Calculated properties

HISS run on V_O–H complex near the interface of Al2O3 with As-terminated In0.5Ga0.5As(001), 1.8 Å into the amorphous Al2O3 from interface 1, the upper As-terminated (001) face of In0.5Ga0.5As against Al2O3 (remark: one site in one model; the carrier is trapped on other atoms nearby; not checked against measurements) finished: energy required to remove the H atom to a free neutral atom at fixed defect charge +1 = 3.43 eV
ωB97M-V//r2SCAN+rVV10 run on otherwise clean InSb(110), reaction H* + H* → H2(g) (recombinative desorption) at two top atoms that face each other across a trough (In-H and Sb-H), 1.80 nm² cell (remark: not checked against measurements) finished: overall reaction energy, products separated = -0.55 eV, E_rxn, adsorbed final state, no desorption = -0.66 eV, E_des of the gaseous product = 0.10 eV
DFT (r2SCAN) run on rhombohedral perovskite lanthanum aluminate, Cr_i diffusion, path: the lowest for long-range travel, charge +2 (remark: rough, as the host's stress is far from linear; a rival form or path lies close; the supercell may bias an open shell's anisotropy; it may have changed its form; not checked against measurements) finished: lowest migration barrier over all orientations with uniaxial stress along [100] giving -1% strain = 2.038 eV, lowest migration barrier over all orientations with uniaxial stress along [100] giving +1% strain = 1.767 eV
ωB97M-V/SMD//B3LYP-D4 run on aqueous Ge(SiH3)3-OH + HCl reaction (Ge–O cleavage, SiGe cluster model), 3 further explicit waters, etchant at 1 mol/L, its parts already together, associative path (remark: this method missed its lab check) finished: ΔGRC relative to isolated reactants (T = 25 °C) = 8.3 kJ mol⁻¹, free energy of the Ge–Cl bond-forming transition state TS1 relative to the isolated reactants at 25 °C = 17.5 kJ mol⁻¹, Gibbs free energy of the intermediate (adduct) relative to the separated reactants at 25 °C = -20.6 kJ mol⁻¹, relative free energy of the product complex (PC) at 25 °C, with the sum of the isolated reactants set to zero = -22.9 kJ mol⁻¹
PBEsol on HSE06 geometries run on β-Si3N4 (P63/m), Si on N's site next to Ti on Si's site, charge +2, spin 3/2, on the N site with 3 Si at a mean 1.74 Å, about Cs symmetry, nucleus: Si with 4 N at 1.73 to 1.74 Å, 4.85 Å from the atom with the most spin, mean of 2 alike (remark: the ground state is unsure) finished: Voronoi spin population of the atom = 0.009 electrons
hybrid DFT (HSE06) run on MgZn7Se8 (F-43m, no. 216), scandium-on-zinc substitution, an ordered alloy, on the 4b site with 4 Se neighbours at a mean 2.47 Å (remark: a further charge may be stable; this method missed its lab check) finished: most positive thermodynamically stable charge state = 1 e, q_min (lowest stable charge state) = 0.00 e
ωB97X-D3(BJ) run on gas-phase abstraction Ir(EtCp)(CO)2 + H → Ir(cyclo[C(CH2CH2)CHCHCHCH])(CO)2 + H2 finished: distance between the C and H atoms of the reacting bond in the first reactant = 1.10 Å, BO_Mayer(C–H) of the reacting bond in reactant 1 = 0.97, Hirshfeld atomic charge on iridium in reactant 1 = 0.04 e, first-reactant Hirshfeld net charge on the reacting C = -0.12 e
rev-vdW-DF2 run on SiHCl3* → SiCl3* + H* over Si-terminated NiSi2(111) in the presence of 5.2 CH2CHCH2 per nm², 1.15 nm² cell (remark: this method missed its lab check on clean surfaces' barriers; the layer has a lower arrangement that the search missed; the surface itself rearranges; the search may have missed a lower arrangement of the layer; no saddle was found on the path; it binds differently on the clean surface) finished: E_max(covered) − E_max(clean) along the proposed path, each referenced to the gas = 0.39 eV
r2SCAN+rVV10 run on free-standing 9-cation-layer (11-20) slab of hexagonal P-3m1 La2O3, indexed on a 3.9 × 3.9 × 6.1 Å cell, bare (remark: not checked against measurements) finished: ⟨q_Bader⟩ of cations in cation layer 1 (surface layer = 1, average of both faces) = 2.03 e, ⟨q_Bader⟩ of cations in cation layer 2 (surface layer = 1, average of both faces) = 2.08 e, ⟨q_Bader⟩ of cations in cation layer 3 (surface layer = 1, average of both faces) = 2.08 e, ⟨q_Bader⟩ of cations in cation layer 4 (surface layer = 1, average of both faces) = 2.08 e, ⟨q_Bader⟩ of cations in cation layer 5 (surface layer = 1, average of both faces) = 2.08 e
hybrid DFT (HSE06) run on oxygen vacancy in amorphous mixed In–Sn oxide, metal ratio In:Sn = 1:1, mean over sites, Fermi level at the conduction band minimum, against ½O2 (remark: a learned potential made the glass; not checked against measurements) finished: formation energy of the defect in the +2 charge state = 2.15 eV
harmonic transition-state theory on optB88-vdW//rev-vdW-DF2 run on elementary step SiH3Cl* → H* + SiH2Cl* on an Si-terminated MnP-type RhSi(011) slab (lattice setting b < a < c) carrying 12.6 preadsorbed Si per nm², 1.58 nm² cell (remark: the same calculation in rev-vdW-DF2 missed its lab check on clean surfaces' barriers; the search may have missed a lower arrangement of the layer) finished: log10 of the forward rate constant in s⁻¹ at 200 °C = 7.4, log10 of the forward rate constant in s⁻¹ at 300 °C = 8.1, log10 of the forward rate constant in s⁻¹ at 400 °C = 8.6, log10 of the site-normalized backward rate constant in s⁻¹ at unit coverages, 300 °C = 2.5, log10 of the reactive sticking coefficient at 300 °C = -3.5
binary-encounter-Bethe (BEB) theory on G0W0 levels//ωB97X-D3(BJ) run on gaseous SiH2(OMe)2, name: dimethoxysilane (remark: not checked against measurements) finished: electron energy E_max at peak ionization cross section = 80 eV
optB88-vdW//rev-vdW-DF2 run on Ta(NH2)I5* → Ta(NH2)I4* + I* on the N-terminated ε-TaN(10-11) surface (remark: this method puts whole depositions too far uphill) finished: reaction energy relative to isolated adsorbed species, without coadsorbate interactions = -3.64 eV
optB86b-vdW run on 4-layer stack of BN in Ab Bc Cb Ac stacking, sites lettered from the bottom, anions in capitals (remark: not checked against measurements; this method probably binds layers somewhat too strongly) finished: interlayer E_bind (per interface) = 25.24 meV/Å^2
ωB97M-V/SMD//B3LYP-D4 with 12 explicit outer waters and a learned potential's vibrations run on aqueous conversion of [Ca(C2H4O7P2)(H2O)5]²⁻ (capped octahedral, singlet, ligand bound by 2 phosphoryl O, protonated at alcohol O) to [Ca(C2H4O7P2)(H2O)5]²⁻ (pentagonal bipyramidal, singlet, ligand bound by 2 phosphoryl O, protonated at alcohol O), ligand, in any protonation state: 1-hydroxyethane-1,1-diphosphonate (remark: not checked against measurements; unsure by about 10 kJ/mol) finished: standard Gibbs energy change (ΔG°, 25 °C) = 9.0 kJ mol⁻¹
HSE06 ΔSCF run on a-HfO2 on a-In3GaZn2O8, Ga atom (bonded to 3 O at 1.83 to 1.88 Å and 1 N at 1.87 Å; bonded to the added N; 1.0 Å into the amorphous In3GaZn2O8 from the interface) at N on O's site with added H (charge 0; 0.9 Å into the amorphous In3GaZn2O8 from the interface) in a stack (remark: atoms' shifts narrowly missed their lab check; one small model of the interface) finished: Ga 2p chemical shift relative to the same atom in the absence of the defect = -0.12 eV
rev-vdW-DF2//r2SCAN+rVV10 run on amorphous SiO2 with an areal OH density of 4.1 groups/nm², reaction O-H* + O-NbF4* → (O)2NbF3* + HF (later ligand exchange; following O-H* + NbF5 → O-NbF4* + HF; the grafted Nb is bonded to one O and one OH of the surface), 1.45 nm² cell (remark: not checked against measurements; one patch of a glass that a learned potential made) finished: overall reaction energy, products separated = 1.31 eV, reaction energy to separated products at the most favorable site found = 1.10 eV, E_rxn, adsorbed final state, no desorption = 1.10 eV, E_des of the gaseous product = 0.21 eV
HSE06 ΔSCF on r2SCAN+rVV10 geometries run on clean anatase TiO2(101), surface O atom (bonded to 2 Ti, and to Al of the adsorbate; level with the adsorbate-free surface's top heavy atom) beside intact adsorbed AlEt3, coverage 0.86 per nm² (remark: its lab check passed, but had no case like this; at best metastable, as a reacted form is lower) finished: O 1s core-level binding energy (CLBE, from the surface's pre-adsorption vacuum level, aligned to one measured peak) = 535.90 eV, O 1s binding energy shift relative to the substrate peak = 0.26 eV
RPBE//r2SCAN+rVV10 run on SnF4 (001) surface, reaction Sn(HCOO)* + F* + HCOOH(g) → Sn(HCOO)2* + HF(g) at a top Sn atom (originally bonded to 6 F), 1.65 nm² cell (remark: not checked against measurements) finished: ΔE of ligand uptake = 0.41 eV
rev-vdW-DF2 run on bare (10-10)-oriented GaN surface, ordered monolayer of the phosphonic acid C11H23O3P (R-PO(OH)2 → RPO3H* + H*, R = undec-10-enyl, H* on a surface anion), 2.43 molecules per nm², 2 per cell (remark: protons moved, so the layer isn't quite the equation's product) finished: number of gauche torsions along the tails, Ng = 1 per cell, avg. no. of bonds to substrate = 2 per molecule, mean bond length between adsorbate O and surface Ga = 1.86 Å
hybrid DFT (HSE06) run on HZO (Pc, no. 7), magnesium–titanium complex (Mg_Hf–Ti_Hf), polar orthorhombic phase, Hf and Zr in alternate (001) planes, charge -1, spin 1/2, about C1 symmetry, nucleus: Zr with 7 O at 2.03 to 2.29 Å, 2.29 Å from the atom with the most spin (remark: this charge is never the stable one; the isotropic part is numerically unsure by about 3 MHz; the isotropic part lacks core polarization) finished: smallest-magnitude principal value of the ⁹¹Zr hyperfine tensor = 9.07 MHz, zirconium-91 principal hyperfine coupling (intermediate in magnitude) = 9.68 MHz, ⁹¹Zr hyperfine interaction tensor eigenvalue of greatest magnitude = 9.78 MHz
ωB97M-V//ωB97X-D3(BJ) run on the gas-phase dissociative electron attachment e⁻ + YCp2(SH) → YCp(SH) + Cp⁻ (remark: not checked against measurements) finished: thermodynamic threshold energy at 0 K = 2.95 eV
ωB97M-V//r2SCAN+rVV10 with a CCSD(T) cluster correction run on otherwise H-saturated diamond(001)-2×1 slab, reaction H(g) + Cl* → HCl(g) (abstraction by a radical) at a surface C atom, a neighbouring C bears H, 1.01 nm² cell (remark: not checked against measurements) finished: energy of adsorption before reaction, with negative values for bound states = 0.01 eV, reaction energy from separated reactants to separated products = -0.51 eV, pre-desorption reaction energy, from separated reactants to adsorbed products = -0.70 eV, E_des of the gaseous product = 0.19 eV
r2SCAN+rVV10 run on hexafluorobutadiene adsorbed on hydroxylated monoclinic HfO2(001), with 7.6 bridging OH per nm², coverage 0.95 per nm², intact (remark: at best metastable, as a reacted form is lower in r2SCAN+rVV10) finished: E_def,surf = 1.58 eV, adsorbate deformation energy = 3.15 eV, interaction energy between the distorted adsorbate and distorted surface = -5.52 eV, ΔEc,nl on adsorption (nonlocal dispersion term) = -0.54 eV